{"compound": "Cs2AuAs", "space_group": "No. 63", "method": "r2SCAN", "cell length a [Å]": 11.14, "cell length b [Å]": 7.818, "c [Å]": 6.797, "density [g/cm^3]": 6.035, "mean nearest-neighbor separation [Å]": 3.099}
{"compound": "CsGeSbI6", "space_group": "No. 149", "system": "under an applied pressure of 4 GPa", "method": "HSE06", "lowest optical-branch frequency at the BZ center (negative for an imaginary mode) [cm⁻¹]": -29.74}
{"compound": "ordered Cd0.25Hg0.75Te", "space_group": "No. 160", "system": "under an applied pressure of 0.5 GPa", "method": "r2SCAN", "lowest optical-branch frequency at the BZ center (negative for an imaginary mode) [cm⁻¹]": 17.25}
{"compound": "V8Pd", "space_group": "No. 139", "method": "MACE-MPA-0 (machine-learned potential)", "elastic stiffness coefficient c44 [GPa]": 44.80, "Poisson's ratio (Hill)": 0.376, "v_L (polycrystal) [km/s]": 6.021, "S-wave velocity of the polycrystalline material [km/s]": 2.682, "Debye temperature from elastic wave velocities [K]": 378.4}
{"compound": "Nd2AuZnSi2", "space_group": "P-6m2", "system": "at 6 GPa", "method": "WC", "DOS within ~0.2 eV of E_F [states/eV per atom]": 1.575, "spin polarisation in the vicinity of the Fermi level [%]": 84.95, "maximum local spin moment [Bohr magnetons]": 3.584}
{"compound": "Y3Sc3PtSi2", "space_group": "No. 189", "method": "PET-MAD-S 1.6 (machine-learned potential)", "elastic stiffness coefficient c44 [GPa]": 52.79, "Poisson's ratio (Hill)": 0.293, "v_L (polycrystal) [km/s]": 4.911, "S-wave velocity of the polycrystalline material [km/s]": 2.656, "Debye temperature from elastic wave velocities [K]": 311.8}
{"compound": "LiAlS2", "space_group": "No. 166", "method": "SCAN", "remark": "doubtful: it includes the strain energy of another functional's geometry", "formation energy [eV atom⁻¹]": -1.45}
{"compound": "Ti2WZn", "space_group": "Fm-3m", "method": "RPA@r2SCAN", "formation energy [eV atom⁻¹]": -0.03}
{"compound": "Ba2Y2O5", "space_group": "No. 12", "method": "HSE06", "calculated smallest valence-to-conduction band gap at the same k-point [eV]": 4.556}
{"compound": "InBN2", "space_group": "No. 115", "system": "under an applied pressure of 1.5 GPa", "method": "PBEsol", "calculated smallest valence-to-conduction band gap at the same k-point [eV]": 0.797}
{"compound": "Al4NPAs2", "space_group": "No. 111", "system": "+2% biaxial strain parallel to (001)", "method": "TM", "remark": "doubtful: the gap is so narrow that the bands may be crossed or inverted", "calculated band gap [eV]": 0.08}
{"compound": "BaCdOSe", "space_group": "P63mc", "method": "SevenNet-0 (machine-learned potential)", "elastic stiffness coefficient c44 [GPa]": 17.55, "Poisson's ratio (Hill)": 0.337, "v_L (polycrystal) [km/s]": 3.637, "S-wave velocity of the polycrystalline material [km/s]": 1.802, "Debye temperature from elastic wave velocities [K]": 201.9}
{"compound": "WTe2", "space_group": "No. 160", "method": "rVV10", "calculated band gap [eV]": 0.85, "experiment": "WTe2 (1T', 6-layer polytype): band gap = 0.06 eV (quantum spin Hall monolayer on bilayer graphene/6H-SiC, ARPES)"}
{"compound": "Ru2Pt", "space_group": "P-6m2", "method": "PBEsol+DMFT", "remark": "doubtful: differences from other cells or methods may come from unequal k-meshes, smearings or other settings", "m*/m_band": 1.161}
{"compound": "Rb2TiBrCl5", "space_group": "I4mm", "method": "PBEsol", "remark": "doubtful", "electron band mass [m0]": 2.12}
{"compound": "ordered Cd0.5Zn0.5In2O4", "space_group": "No. 216", "method": "LDA", "V/N [A^3/atom]": 13.1}
{"compound": "MnFe2Pd3", "space_group": "No. 123", "system": "in the unit cell of MnFe2Co3", "method": "PBEsol", "lowest optical-branch frequency at the BZ center (negative for an imaginary mode) [cm⁻¹]": 139.6}
{"compound": "Ag2SiS3", "space_group": "No. 9", "method": "HSE06", "lowest optical-branch frequency at the BZ center (negative for an imaginary mode) [cm⁻¹]": 27.26}
{"compound": "ordered Hg0.4Zn0.6S", "space_group": "No. 160", "system": "[11-20] axis strained by +2%, remaining dimensions unchanged", "method": "HSE06", "remark": "without LO-TO splitting", "maximum zone-center phonon frequency (no LO-TO splitting) [cm⁻¹]": 327}
{"compound": "Mo6RuCu", "space_group": "No. 200", "method": "HSE06", "calculated band gap [eV]": 0.00}
{"compound": "WIn2BiO8", "space_group": "Cmmm", "method": "LDA", "calculated band gap [eV]": 0.00}
{"compound": "Rb2GeF4Br2", "space_group": "I4/mmm", "method": "r2SCAN", "static dielectric constant": 4.6}
{"compound": "CaWO4", "space_group": "I41/a", "method": "HSE06", "calculated band gap [eV]": 5.17}
{"compound": "CaAg2In", "space_group": "Fm-3m", "system": "at 6 GPa", "method": "LDA", "DOS within ~0.2 eV of E_F [states/eV per atom]": 0.409, "Fermi velocity averaged over the Fermi surface [10⁵ m/s]": 7.954}